Computed values

When PbCoMn<sub>2</sub> in F-43m is calculated with LDA (remark: doubtful: it includes the strain energy of another functional's geometry), the formation energy is 0.67 eV atom⁻¹.
We ran HSE06 on AgCrP<sub>2</sub>S<sub>6</sub> (silver chromium thiophosphate) in P2/c (uniaxially strained by +1.2% along [001]) (remark: not the ground state) and found that its net magnetic moment μ is 0.30 Bohr magnetons per atom.
We ran BEEF-vdW on Zn<sub>3</sub>Co<sub>2</sub>Cr in Cmmm and found that its DOS near E<sub>F</sub> (about ±0.2 eV) is 0.863 states/eV per atom, its spin polarisation near the Fermi level is -29.31 % and its largest local magnetic moment (spin contribution) is 2.527 μ_B.
When LuNbSe4 in C2/c (-0.5% biaxial strain in the (001) plane) is calculated with HSE06, the calculated energy band gap is 0.29 eV.
When ZnCdCs<sub>2</sub>F<sub>6</sub> in P4/mmm (P4/mmm atomic arrangement with 33% mixed pairs) is calculated with LDA, the calculated energy band gap is 3.08 eV.
We ran EAM (force field) on Cu<sub>3</sub>NiCo<sub>4</sub> in R-3m (under 2.5 GPa) and found that its average volume per atom is 11.2 Å³/atom.
When In4CuO7 in C2/m is calculated with HSE12s, the average volume per atom is 13.4 Å³/atom.
When Tl<sub>2</sub>PtF<sub>6</sub> in P-3m1 (uniaxially strained by +1.5% along [1-100]) is calculated with r2SCAN, the average volume per atom is 16.2 Å³/atom.